First-principles data

| Formula | Space group | System | Method | Remark | Result |
|---|---|---|---|---|---|
| wurtzite AlN | - | silicon substituting for nitrogen, net spin 3 μB at charge +2 and 2 μB at charge +1 | DD-r2SCAN | the spin is unsure; such values missed their lab check | relaxation energy (charge +2, from the geometry of charge +1) 0.75 eV; Huang Rhys factor (charge +2, from the geometry of charge +1) 14; effective phonon energy (charge +2, along the +2/+1 configuration coordinate) 46 meV; relaxation energy (charge +1, from the geometry of charge +2) 0.79 eV; Huang Rhys factor (charge +1, from the geometry of charge +2) 14; effective phonon energy (charge +1, along the +2/+1 configuration coordinate) 46 meV |
| zinc-blende InP | F-43m | germanium substituting for phosphorus, in its lowest form at each charge | HSE06 hybrid DFT | - | relaxation volume (charge -1, Fermi level at the valence band top) 7.1 Å³; relaxation volume (charge -1, Fermi level at the conduction band bottom) -7.1 Å³; slope of the formation energy with tensile biaxial strain in the (001) plane (charge -1, Fermi level at the valence band top) -28 meV/%; slope of the formation energy with tensile strain under uniaxial stress along [110] (charge -1, Fermi level at the valence band top) -14 meV/% |
| gaseous IrH(SiHCl2)Cl(CO)2 | - | - | ωB97X-D3(BJ) | - | dipole moment 2.69 D |
| the gas-phase dissociation AlCl2⁺ → AlCl + Cl⁺ | - | - | ωB97M-V//ωB97X-D3(BJ) | not checked against measurements | dissociation energy at 0 K 8.09 eV |
| Si(100)-2×1 with the dangling bond of every dimer atom saturated by one F | - | etch step F2(g) → F (on a further Si) + F (on the site's neighbour Si and the site's own Si), with the surface's Si-Si (the named bond) parted (the first reaction of F2 near the Si-Si back bond of (*Ge)(*Si)(*SiF)SiF; Ge in place of one of the site's Si neighbours), 1.18 nm² cell | HSE06-D3(BJ)//r2SCAN+rVV10 | not checked against measurements | adsorption energy before reaction (negative if bound) -0.02 eV; reaction energy (from the separated reactants to the product) -5.54 eV |
| a single Cu adatom on bare rutile TiO2(110) | - | - | transition-state theory on rev-vdW-DF2 with r2SCAN+rVV10's prefactor | the same calculation in r2SCAN+rVV10 missed its lab check on barriers; depends on the slab's thickness | rate per path of hopping in the second easiest direction (25 °C) 3.6e-08 s⁻¹; rate per path of hopping in the second easiest direction (100 °C) 0.00042 s⁻¹; rate per path of hopping in the second easiest direction (250 °C) 18 s⁻¹; rate per path of hopping in the second easiest direction (400 °C) 6900 s⁻¹ |
| vacancy-compensated P21/c HfO₂ with 6.25 cation% Sr and 3.12% of the O sites empty (dopants filling adjacent cation layers in sequence, layer normal along c of the polar phase) | - | stress-free, Hf30Sr2O62 cell | HSE06 hybrid DFT | - | mean static permittivity (at fixed strain) 16.8; lowest principal static permittivity (at fixed strain) 14.8; middle principal static permittivity (at fixed strain) 17.1; highest principal static permittivity (at fixed strain) 18.5 |
| 4H-SiC | P6₃mc | interstitial palladium, in the lowest form on its migration path | r2SCAN meta-GGA | a rival form or path lies close; not checked against measurements | relaxation volume (charge 0) 20.3 Å³ |
| low-density amorphous InGaZnO₄ (5.24 g/cm³) | - | O atom (bonded to 2 Ga and 1 Zn; 2.80 Å from the defect) at an O vacancy (charge +2; the missing O was bonded to 2 In and 1 Zn; nearest metals In at 2.0 Å, In at 2.1 Å, Zn at 2.3 Å, Ga at 3.1 Å and Zn at 3.2 Å) | r2SCAN meta-GGA | not checked against measurements; a learned potential made the glass; includes a lasting rearrangement of the glass; without the cell's charged background, about 0.2 eV higher per unit of positive charge; with the core hole its sign may differ | initial-state O 1s binding-energy shift (relative to its element's mean in the defect-free film) 0.34 eV; initial-state O 1s binding-energy shift (relative to the same atom without the defect) 0.60 eV |
| Ru (0001), bare | - | reaction Ru(chd)(CO)3 → C9H7O3Ru* + H* (by C-H scission; Ru(chd)(CO)3 = tricarbonyl(1,3-cyclohexadiene)ruthenium) at a full inhibitor layer of butylphosphonic acid (bound by BuPO3H2 → PC4H10O3* + ½ H2; 5.7 per nm²), 1.57 nm² cell, gas at 10 Pa | transition-state theory on r2SCAN+rVV10 | not checked against measurements; a surface atom is drawn up, over an unknown barrier; from a constrained structure, not a true saddle; the final products' energy is unknown; the reference layer relaxed to a lower form; with estimated vibrations | log10 of the net rate per site in s⁻¹, ignoring competing reactions (150 °C) -82.1; log10 of the net rate per site in s⁻¹, ignoring competing reactions (250 °C) -67.2; log10 of the net rate per site in s⁻¹, ignoring competing reactions (350 °C) -57.0 |
| antiparallel bilayer of SnS2 on ZrS2 with its upper layer shifted 7/12 of the cell's long diagonal from AbC CbA stacking | - | sites lettered from the bottom, anions in capitals, strained to a common lattice, AbC AcB is at 1/3 | r2SCAN+rVV10 | not checked against measurements | energy relative to AbC AcB stacking 17.44 meV per unit cell; interlayer spacing between the facing atomic planes 3.150 Å; electrostatic potential step (vacuum above minus below) -5.4 mV |
| HF adsorbed on bare W(110) | - | coverage 0.88 per nm², intact | r2SCAN+rVV10 | this method missed its lab check; at best metastable, as a reacted form is lower in r2SCAN+rVV10 | adsorption energy (negative if bound) -0.41 eV |
| Cu | Fm-3m | substitutional-interstitial Si-H pair (Si on the Cu site), 108-site supercell | PBEsol on rescaled r2SCAN geometries | not checked against measurements | binding energy (of the most stable configuration found, positive if they attract) -0.007 eV |
| amorphous-phase Ga₂O₃ | - | Ga atom (bonded to 4 O and 1 H; to 5 O without the defect; 1.92 Å from the defect) at an O vacancy holding two H (charge +2; as one H on metal and a hydroxyl; the missing O was bonded to 3 Ga; nearest metals Ga at 1.8 Å, Ga at 1.9 Å, Ga at 2.2 Å, Ga at 2.8 Å and Ga at 2.9 Å) | LAK on r2SCAN geometries | such values missed their lab check; a learned potential made the glass | quadrupole coupling C_Q of ⁷¹Ga 8.4 MHz |
| GaN (wurtzite), Lu content 16.7% of cation sites | - | stress-free, one quasi-random Ga40Lu8N48 cell | r2SCAN+rVV10 | - | effective coordination number of Ga 4.0; mean bond length of Ga 1.956 Å; effective coordination number of Lu 4.0; mean bond length of Lu 2.156 Å; effective coordination number of N 3.8; mean bond length of N 1.975 Å |
| a-In–Ga–Zn–O with cation ratio In:Ga:Zn = 1:2:1 | - | In atom (bonded to 4 O and 1 H; to 5 O without the defect; 1.91 Å from the defect) at an O vacancy holding two H (charge 0; as two H on metals; the missing O was bonded to 1 In, 2 Ga and 1 Zn; nearest metals Ga at 1.8 Å, Ga at 2.1 Å, In at 2.1 Å, Zn at 2.6 Å and Zn at 3.6 Å) | HSE06 on r2SCAN geometries | such values missed their lab check, which had only other elements; a learned potential made the glass | quadrupole coupling C_Q of ¹¹⁵In 375 MHz |
| β-Si₃N₄ | P6₃/m | iron substituting for silicon, charge -2, spin 2, about Cs symmetry, nucleus: Fe with 4 N at 1.95 to 1.97 Å, part of the defect and with the most spin | HSE06 hybrid DFT | transition-metal guests' couplings missed their lab check; the orbital term is left out, and may be large | isotropic ⁵⁷Fe hyperfine coupling a -14.7 MHz; axial ⁵⁷Fe hyperfine coupling b (A∥ = a + 2b) -5.48 MHz |
| amorphous SiO2 with 4.1 OH per nm² | - | reaction [C4H7O2]* + HfCp(NMe2)3 → NMe2* + [C4H7O2]Hf(C5H5)(NMe2)2 (HfCp(NMe2)3 = (cyclopentadienyl)tris(dimethylamido)hafnium) at a full inhibitor layer of butanoic acid (bound by nPrCOOH + OH* → C4H7O2* + H2O; 3.4 per nm²), 1.45 nm² cell, gas at 10 Pa | transition-state theory on optB88-vdW//r2SCAN+rVV10 | not checked against measurements; from a constrained structure, not a true saddle; one patch of a glass that a learned potential made; the slab has a lower form; with estimated vibrations | log10 of the rate constant of the reaction from the adsorbed state in s⁻¹ (250 °C) -11.0 |
| SiH2I2 adsorbed on bare NiSi(010), in the setting Pnma, whose b is the shortest axis | - | coverage 0.89 per nm², intact | rev-vdW-DF2 | may include a relaxation of the slab itself; partly dissociated, with a bond stretched by over 18%; the thin slab distorts; the surface is metastable, as it has a lower form; at best metastable, as a reacted form is lower in r2SCAN+rVV10 | shortest bond from adsorbate I to surface Si 2.64 Å |
| Ir(111) surface with a 1/4 ML (2×2) oxygen overlayer in fcc hollow sites | - | C atom (in C3H9Si; bonded to 3 H and Si; one of 3 alike) of reacted SiHMe3 (split into C3H9Si (on O) and H (on O)), coverage 0.98 per nm² | r2SCAN ΔSCF on r2SCAN+rVV10 geometries | its lab check passed, but had no case like this; other products may be lower | core-level C 1s binding energy (from the Fermi level, calibrated to one measured line) 283.51 eV |
| reaction step IrCl(CO)₃* + Al(CH₃CH(CH₂)CH₃)2* → Ir(CO)₃* + Al(CH₃CH(CH₂)CH₃)2Cl* on IrAl(110) with both Al and Ir in the terminating layer | - | - | harmonic transition-state theory on RPBE//rev-vdW-DF2 | an adsorbate has partly split; only an estimate, as no saddle converged | log10 of the backward rate constant in s⁻¹ (300 °C, per site at unit coverages) 5.4 |
| gas-phase reaction Ti(N(CH3)2)4 + cyclo[CH2SiH2CH2SiH2] → Ti(CH2SiH2CH2SiH2N(CH3)2)(N(CH3)2)3 | - | second reactant: a molecular model of a carbosilane ring of two Si; surface modeled: a low-k organosilicate | transition-state theory with Eckart tunneling on ωB97M-V//ωB97X-D3(BJ) | not checked against measurements; another of the model's groups binds in the highest saddle, which may lie too low | log10 of the reaction probability per collision (100 °C, high-pressure limit) -17.6; log10 of the reaction probability per collision (200 °C, high-pressure limit) -15.5; log10 of the reaction probability per collision (300 °C, high-pressure limit) -14.1; log10 of the reaction probability per collision (400 °C, high-pressure limit) -13.1 |
| bare TiN(100) | - | surface Ti atom (bonded to 5 N, and to S of the adsorbate; 0.1 Å below the adsorbate-free surface's top heavy atom) beside intact adsorbed EtSH, coverage 0.86 per nm² | PBEsol ΔSCF on r2SCAN+rVV10 geometries | its lab check passed, but had no case like this; its calibration, in a metal, may not carry over | core-level Ti 2p3/2 binding energy (from the Fermi level, calibrated to one measured line) 454.81 eV |
| amorphous form of AlOF | - | reaction Al* + 3 F* + 2 H(Me2amd)(g) → Al vacancy + AlF(Me2amd)2(g) + 2 HF(g) (Me2amd = N,N'-dimethylacetamidinate) at a top Al atom (originally bonded to 4 F and 2 O), in a rebuilt form of the surface, 1.39 nm² cell | rev-vdW-DF2//r2SCAN+rVV10 | r2SCAN+rVV10 missed its lab check on which materials etch; one site of one small amorphous model | overall reaction energy per atom removed 4.92 eV |
| amorphous In-Ga-Zn oxide (In:Ga:Zn = 3:2:1) | - | O atom (bonded to 1 In, 1 Ga and 1 Zn; 3.83 Å from the defect) at an O vacancy (charge +2; the missing O was bonded to 2 In and 1 Zn; nearest metals In at 2.3 Å, In at 2.6 Å, Zn at 2.8 Å, Ga at 2.9 Å and Ga at 3.4 Å) | r2SCAN meta-GGA | not checked against measurements; a learned potential made the glass; without the cell's charged background, about 0.2 eV higher per unit of positive charge; with the core hole its sign may differ | initial-state O 1s binding-energy shift (relative to its element's mean in the defect-free film) -0.10 eV; initial-state O 1s binding-energy shift (relative to the same atom without the defect) 0.30 eV |
| non-polar orthorhombic (Pbcn) Hf0.5Zr0.5O2 with Ti on 3.12% of the cation sites | - | stress-free, one quasi-random Zr16Hf15TiO64 cell | DFT (PBEsol) | not checked against measurements | energy relative to the polar Pca21 phase 76.6 meV per formula unit |
| an isolated pair of neutral Br and I atoms | - | lowest electronic state found, relative to the separate atoms | scalar-relativistic CCSD(T) | not checked against measurements | interaction energy (2.2 Å apart) -1.268 eV; interaction energy (2.4 Å apart) -1.985 eV |
| a-In-Zn-O (cation ratio In:Zn = 1:5) | - | Zn atom (neighbours O at 1.93, 1.94, 2.04 and 2.10 Å; nearest metal Zn at 2.79 Å), defect-free, quenched sample 2 | HSE06 ΔSCF on r2SCAN geometries | not checked against measurements; a learned potential made the glass | core-level Zn 2p binding-energy shift (relative to its element's mean in the defect-free film) 0.03 eV |
| OH-terminated wz-CoO(0001), 5.7 bridge-bonded OH per nm², a model for cobalt's native oxide | - | reaction O-H* + HfCp(OMe)3 → O-Hf(C5H5)(OMe)2* + MeOH (HfCp(OMe)3 = (cyclopentadienyl)trimethoxohafnium), 1.40 nm² cell, gas at 10 Pa | transition-state theory on rev-vdW-DF2//r2SCAN+rVV10 | this method missed its lab check on sticking probabilities; includes a rearrangement of the surface; this method nearly closes the oxide's gap | log10 of the net rate per site in s⁻¹, ignoring competing reactions (150 °C) 4.1; log10 of the net rate per site in s⁻¹, ignoring competing reactions (250 °C) 4.1; log10 of the net rate per site in s⁻¹, ignoring competing reactions (350 °C) 4.1; log10 of the net rate per site in s⁻¹, ignoring competing reactions (450 °C) 3.9 |
| graphite(0001) | - | one impact of a neutral 14 eV Ar atom, incident at 60° from the normal, on a line that passes 1.38 Å from C at the top and 1.31 Å from C at the top, slab at 0 K | r2SCAN molecular dynamics | not checked against measurements; one trajectory, not a mean | number of the slab's bonds left broken 0.00 |
| greenockite (CdS) | - | lithium substituting for cadmium | r2SCAN+rVV10 with HSE06 band edges | this method missed its lab check | transition level above valence band (+1/-1) 0.23 eV; transition level below conduction band (+1/-1) 2.00 eV |
| V_O in amorphous Ga-Zn-O (Ga:Zn = 1:2 at. ratio) | - | 156-atom sample no. 3 | HSE06 + transition-state theory with r2SCAN prefactors | a learned potential made the glass; not checked against measurements; corrected for the glass's own relaxation | activation energy of the defect's diffusivity (charge +2, 100 to 400 °C) 1.26 eV; log10 of the diffusivity's Arrhenius prefactor in cm²/s (charge +2, 100 to 400 °C) -1.3 |